{"compound": "HBr-modified Ge(100) (0.8 HBr nm⁻² added to the bare p(2×2) buckled-dimer surface)", "system": "recoil ejection of GeBr from the surface, entire GeBr fragment knocked perpendicularly away from the surface, initially held by 3 Ge–Ge bonds with its Ge atom 2.23 Å lower than the highest atom, lateral cell area 1.28 nm², 0 K", "method": "r2SCAN molecular dynamics", "remark": "not checked against measurements", "outward kinetic energy left to the GeBr once it has escaped (estimated after a recoil of 7.327 eV) [eV]": 0.52}